Simulation summary

YbRu3B2 (P6/mmm), (0001) surface, ending in half a plane of YbB2 over 3 Ru; r²SCAN; site-projected magnetic moment of the outermost Yb atoms: 0.24 μB
Sn₀.₃₆₉Mg₀.₆₃₁O (Fm3̄m, #225), random-alloy phase; r²SCAN (remark: The cell didn't keep the structure that is given, since its atoms moved up to 1.9 Å from their sites and it was strained by 4%, so its values are those of a distorted form; The semilocal gap was 0.11 eV narrower at other k-points than at the end members' valleys, so the gap is too wide by about that); E_f: -2.13 eV/atom
cubic Cu₇Mn (Fm3̄m, #225), neutral Vac_Cu defect, 24d site (0, 0.25, 0.25), Cu-rich conditions; r²SCAN; formation energy before geometry optimization: 1.20 eV; total magnetic moment change ΔM: 0.2 μB
corundum-type In2O3 (R-3c), S on O's site; HSE06 (remark: further charges may be stable); ε(4+/2+) − E_v: 1.14 eV; E_c − ε(4+/2+): 1.59 eV; ε(2+/0) − E_v: 1.36 eV; E_c − ε(2+/0): 1.38 eV
tetragonal CaF₈LiU(1 0 1) surface (I4̄, #82), F termination above Li, from the bulk band edges; r2SCAN+U; E_vac − E_VBM: 8.24 eV
SbBiSe₃ (Pnma, #62), random-alloy phase; r2SCAN+rVV10; atomic volume: 28.2 Å³/atom
monoclinic octachloronaphthalene (C₁₀Cl₈) (P2₁/c, #14), S_Cl defect, position 4e, fractional coordinates 0.47, 0.5, 0.16, with the crystal's decomposition phases as atomic reservoirs; r2SCAN+rVV10 with HSE06 band edges; defect formation energy at mid-gap: 1.41 eV
rhombohedral LaMg₉Sr₂(101̄1) surface (R3̄m, #166), Mg termination above 2 Mg, Mg and 2 Mg and, on the other side, Sr termination above Mg; r²SCAN; average surface energy: 0.75 J m⁻²; average tensile surface stress (τ_11 + τ_22)/2: 0.3 N/m